Simulation summary

When Au substituting for Si at the Σ5 (210)[001] symmetric tilt grain boundary in diamond-cubic Si (charge 0, one solute atom per 0.99 nm²) is calculated with HSE06 (remark: not checked against measurements), the segregation energy from a substitutional site in bulk Si (negative if bound) (most stable site) is -0.84 eV.